MACE-MPA-0 (machine-learned potential) gives Nb2CoNi5 (C222) a B$_0$ of 225 GPa.
GFN1-xTB (tight binding) predicts that ordered GaP$_{0.25}$As$_{0.5}$Sb$_{0.25}$ (I$\bar{4}$) has a B$_0$ of 59 GPa.
PET-OMAD-S (machine-learned potential) predicts that Be$_2$MgS$_3$ (Cc) has a B$_0$ of 78 GPa.
GGA-PBEsol predicts that Al$_3$PtIr$_2$Ti$_3$ (P$\bar{6}$2m) has a B$_0$ of 186 GPa.
r²SCAN gives ordered Pd$_2$Ag$_2$Al$_{0.5}$Ga$_{0.5}$ (Cmmm) a B$_0$ of 134 GPa.
GGA-PBEsol predicts that GaB$_3$N$_4$ (P$\bar{4}$3m) has a B$_0$ of 316 GPa.
HSE gives PtRhMnSc (F$\bar{4}$3m) a B$_0$ of 155 GPa.
PET-OMat-S (machine-learned potential) predicts that ordered Hf$_2$Ge$_{0.5}$Si$_{0.5}$ (I422) has a B$_0$ of 133 GPa.